First-principles data

MnPt₃O₆ (space group Cmmm), neutral O-site vacancy (4-fold site), 30-atom host supercell
functional: PBEsol+DMFT
remark: not the ground state
largest screened d-shell local moment in the paramagnetic phase: 4.840 μB
max. instantaneous d moment: 4.856 μB

Fe₅Co₆Al (space group C2/m)
functional: PBEsol+DMFT
largest screened d-shell local moment in the paramagnetic phase: 2.473 μB
max. instantaneous d moment: 2.714 μB

wolframite-type InVO₄ (space group P2/c), P atom occupying an O lattice site (2-fold site), 12.5% P substitution
functional: PBEsol+DMFT
largest screened d-shell local moment in the paramagnetic phase: 1.050 μB
max. instantaneous d moment: 1.681 μB

CuAl2-type FeGe₂
functional: PBEsol+DMFT
largest screened d-shell local moment in the paramagnetic phase: 0.925 μB
max. instantaneous d moment: 1.892 μB

D03 Fe₃Al, Ir atom occupying a Fe lattice site (next to 8 Fe), 1 out of 24
functional: PBEsol+DMFT
largest screened d-shell local moment in the paramagnetic phase: 2.287 μB
max. instantaneous d moment: 2.594 μB

Mn₅Al₈ (space group R3m), Ge atom occupying an Al lattice site (next to 9 Al and 3 Mn), 1 out of 16
functional: PBEsol+DMFT
largest screened d-shell local moment in the paramagnetic phase: 0.809 μB
max. instantaneous d moment: 2.115 μB

MoSi (space group P4/nmm), neutral Si on the Mo site, 32-atom host supercell
functional: PBEsol+DMFT
largest screened d-shell local moment in the paramagnetic phase: 0.080 μB
max. instantaneous d moment: 1.723 μB

ordered Zr₀.₅Ti₀.₅PtSi (space group Pmc2₁)
functional: PBEsol+DMFT
largest screened d-shell local moment in the paramagnetic phase: 0.082 μB
max. instantaneous d moment: 1.624 μB
QP mass enhancement: 1.090

Fe₆PdNi₅(010) (space group Cmmm), 10.6 Å thick layer
functional: PBEsol+DMFT
largest screened d-shell local moment in the paramagnetic phase: 2.745 μB
max. instantaneous d moment: 2.887 μB

NiAgCu₃ (space group R3m)
functional: PBEsol+DMFT
largest screened d-shell local moment in the paramagnetic phase: 0.312 μB
max. instantaneous d moment: 1.008 μB
QP mass enhancement: 1.765

Y₂CuO₄ (space group Cmce)
functional: PBEsol+DMFT
largest screened d-shell local moment in the paramagnetic phase: 0.745 μB
max. instantaneous d moment: 0.907 μB

chalcopyrite CuInS2 (space group I-42d), Ti substituting for Cu, 25% Ti
functional: PBEsol+DMFT
largest screened d-shell local moment in the paramagnetic phase: 1.797 μB
max. instantaneous d moment: 2.077 μB

Y₅FeTe₄ (space group I4/m)
functional: PBEsol+DMFT
largest screened d-shell local moment in the paramagnetic phase: 0.282 μB
max. instantaneous d moment: 1.714 μB
QP mass enhancement: 1.038

LaMn₂BSi₂ (space group P4/mmm), N atom occupying a B lattice site, 1 out of 4
functional: PBEsol+DMFT
remark: doubtful: the result may owe much to the strain of another method's geometry
largest screened d-shell local moment in the paramagnetic phase: 2.374 μB
max. instantaneous d moment: 2.860 μB

Nb₂W₅ (space group R3̄m)
functional: PBEsol+DMFT
largest screened d-shell local moment in the paramagnetic phase: 0.023 μB
max. instantaneous d moment: 1.702 μB
QP mass enhancement: 1.021

Ca₂MnGe₂ (space group C2/m), neutral Ca-site vacancy (5-fold site), 30-atom host supercell
functional: PBEsol+DMFT
largest screened d-shell local moment in the paramagnetic phase: 3.237 μB
max. instantaneous d moment: 3.440 μB